Computed values

Q: What does r²SCAN+U give for SrMg₃₀CoO₃₂ (space group #123)?
A: The electron effective mass along c is 8.9 m_e.

Task: estimate the r²SCAN result for BaGeOF₄ (space group #57).
Answer: electron effective mass along c 0.44 m_e, me*[010] 0.63 m_e and conduction-band effective mass along a 0.75 m_e

Q: What does r²SCAN+U give for LiCr(CO₃)(SO₄) (space group #4)?
A: The me*[010] is 0.44 m_e.

Task: estimate the r²SCAN result for Li₂PtH₄ (space group #139).
Answer: electron effective mass in the ab plane 0.32 m_e and electron effective mass along c 0.59 m_e

Q: What does r²SCAN give for Hg₂Mo₂O₇ (space group #13)?
A: The CB effective mass me* at 5° from the a* direction is 1.3 m_e, the me*[010] is 2.8 m_e and the me* (5° from [001]) is 8.3 m_e.

Q: What does r²SCAN+rVV10 give for C₇H₃NO₄Pb (space group #14)?
A: The me*[010] is 4.5 m_e, the electron m* at 25° relative to [101] is 8.7 m_e and the electron m* at 13° relative to [101̄] is 16 m_e.

Task: estimate the r²SCAN result for ZnAl₂SiO₆ (space group #15).
Answer: electron m* at 20° relative to [101̄] 0.50 m_e, me*[010] 0.55 m_e and electron m* at 20° relative to [101] 0.56 m_e

Q: What does r²SCAN+rVV10 give for W₃MoTe₈ (space group #187)?
A: The electron effective mass in the ab plane is 0.54 m_e and the electron effective mass along c is 1.3 m_e.

Q: What does r²SCAN+rVV10 give for K₃ErCl₆ (space group #14)?
A: The electron mass 10° off the ab-plane normal is 1.8 m_e, the me*[010] is 2.0 m_e and the electron m* at 10° relative to the a axis is 2.5 m_e.

Task: estimate the r²SCAN+U result for Ruddlesden-Popper Sr₃Mn₂O₇.
Answer: electron effective mass in the ab plane 0.28 m_e

Q: What does r²SCAN+rVV10 give for C₁₄H₁₈N₄ (space group #7)?
A: The me* (9° from [001]) is 2.1 m_e, the CB effective mass me* at 9° from the a* direction is 8.3 m_e and the me*[010] is 13 m_e.

Q: What does r²SCAN give for K₂SrCr₂O₈ (space group #166)?
A: The electron effective mass in the ab plane is 4.5 m_e and the electron effective mass along c is 4.5 m_e.